At the r²SCAN+rVV10 level, an isolated Ir adatom at an Sn-alloyed B-type step edge on Ir(111) (Sn in alternate edge sites) (remark: this method missed its lab check on metal adatoms; the adatom is metastable, as it's lower once it enters or rearranges the surface; the added element's arrangement is assumed) shows an adsorption energy of the adatom attached to the step from the lower terrace, free-atom reference (negative = bound) of -6.407 eV.

According to r²SCAN+rVV10, the reaction Hf* + F* + Al(CH3)3(g) → Hf(CH3)* + AlF(CH3)2(g) at a top Hf atom (originally bonded to 6 F) on HfF4(100) (1.52 nm² cell) (remark: not checked against measurements) has a reaction energy for uptake of the ligand of 0.18 eV.

According to CCSD(T)//ωB97X-D3(BJ), the gas-phase dissociative ionization e⁻ + GaMe(NH3) → Ga(NH3)⁺ + CH3 + 2 e⁻ (remark: not checked against measurements) has a 0 K thermochemical limit for the reaction of 7.61 eV.

At the ωB97M-V//PBE0-D3(BJ) level, gaseous Ga(NEtMe) shows a multiplicity (2S + 1) of the ground state of 1.